Calculated properties

When diamond-cubic Ge in Fd-3m is calculated with PBEsol, the Poisson's ratio (Hill average) is 0.213, the longitudinal speed of sound in a polycrystal is 4.999 km/s, the transverse speed of sound in a polycrystal is 3.018 km/s and the elastic Debye temperature is 350.3 K. When Ge (Fd-3m) is measured, the Poisson's ratio is 0.27 (298 K), the longitudinal speed of sound is 5.41 km/s, the transverse speed of sound is 3.207 km/s (cubic, 0 K) and the Debye temperature is 362 K (value at 0 K).